{"compound": "ordered In₀.₂₅Al₀.₇₅P", "space_group": "P4̄3m", "system": "Ca-on-Al substitution (CaAl), alloy with an ordered atomic arrangement", "method": "DD-RSH-CAM", "remark": "this charge state isn't settled", "distance from the Ca atom to its nearest neighbour, P (charge +1) [Å]": 2.71, "displacement of the Ca atom from the lattice site (charge +1) [Å]": 0.30, "distance from the Ca atom to its nearest neighbour, P (charge 0) [Å]": 2.69, "displacement of the Ca atom from the lattice site (charge 0) [Å]": 0.27, "distance from the Ca atom to its nearest neighbour, P (charge -1) [Å]": 2.68, "displacement of the Ca atom from the lattice site (charge -1) [Å]": 0.03}